Calculated properties

- Ag1 Pd2 S3 (P3̄m1, trigonal): r2SCAN formation energy from the elements -0.3 eV/atom
- Ga5Sn4 (I4/mmm): r2SCAN formation energy from the elements 0.2 eV/atom
- CoAl2 (P-62m): r2SCAN formation energy from the elements -0.3 eV/atom
- Cl9 Cs3 Na1 Ti2 (C2/m, monoclinic): r2SCAN+U+rVV10 formation energy from the elements -2.1 eV/atom
- Sr2CaSnTe4 (P2/m): r2SCAN+rVV10 formation energy from the elements -1.5 eV/atom
- La4 O1 Zn2 (I4/mmm, tetragonal): r2SCAN formation energy from the elements -1.0 eV/atom
- Ac1 Ag1 Mg1 P2 (P3m1, trigonal): r2SCAN formation energy from the elements -1.0 eV/atom
- Au4 Ga1 (Cmmm, orthorhombic): r2SCAN formation energy from the elements -0.1 eV/atom
- Ag1 Cl6 Pb1 Rb2 (P2₁/c, monoclinic): r2SCAN+rVV10 formation energy from the elements -1.6 eV/atom
- Li2Hg(HF2)F4 (C2/m): r2SCAN formation energy from the elements -2.1 eV/atom
- K2Bi2US6 (C2/m): r2SCAN+rVV10 formation energy from the elements -1.2 eV/atom
- Al1 Au2 In1 Li4 (P4̄m2, tetragonal): r2SCAN formation energy from the elements -0.5 eV/atom
- O9 Rh2 Sr4 Ti1 (P321, trigonal): r2SCAN formation energy from the elements -2.6 eV/atom
- Fe1 Ge1 O1 (Amm2, orthorhombic): r2SCAN formation energy from the elements -0.7 eV/atom
- Cu1 Ga4 Ir1 Y2 (Amm2, orthorhombic): r2SCAN formation energy from the elements -0.7 eV/atom
- Ba1 Ir3 Si2 (P6/mmm, hexagonal): r2SCAN formation energy from the elements -0.7 eV/atom
- B1 Ge1 La2 Pd6 (R3̄m, rhombohedral): r2SCAN formation energy from the elements -0.8 eV/atom
- KAgSnBr6 (P-31c): r2SCAN+rVV10 formation energy from the elements -0.9 eV/atom
- CeS2Br2 (C2/m): r2SCAN+rVV10 formation energy from the elements -1.5 eV/atom
- As4 Hf1 Pd4 Zr2 (Pm, monoclinic): r2SCAN formation energy from the elements -0.9 eV/atom
- Ce4 O10 Th1 (I4/m, tetragonal): r2SCAN formation energy from the elements -3.8 eV/atom
- C₃₆H₂₄Cl₄N₂O₈ (P1̄, triclinic): r2SCAN+rVV10 formation energy from the elements -0.2 eV/atom
- Ba2 Bi4 Mg2 Y1 (C2/m, monoclinic): r2SCAN+rVV10 formation energy from the elements -0.9 eV/atom
- In3 Pd1 Pt12 (P4/mmm, tetragonal): r2SCAN formation energy from the elements -0.3 eV/atom
- Ag1 F6 Na1 Si1 (P312, trigonal): r2SCAN formation energy from the elements -2.9 eV/atom
- Ca2 O6 Ta1 Y1 (Pc, monoclinic): r2SCAN formation energy from the elements -3.5 eV/atom
- Co1 F5 Zn1 (P1̄, triclinic): r2SCAN+U formation energy from the elements -2.3 eV/atom
- Eu3Al2As4 (C2/c): r2SCAN+rVV10 formation energy from the elements -1.2 eV/atom
- Co3 O8 Rb8 (C2/m, monoclinic): r2SCAN+U formation energy from the elements -1.4 eV/atom
- WPdPt14 (P4/mmm): r2SCAN formation energy from the elements -0.1 eV/atom
- Pm2 Rb2 S6 U1 (C2/m, monoclinic): r2SCAN+rVV10 formation energy from the elements -2.0 eV/atom
- Si6 Y4 Zn5 (Cmc2₁, orthorhombic): r2SCAN formation energy from the elements -0.6 eV/atom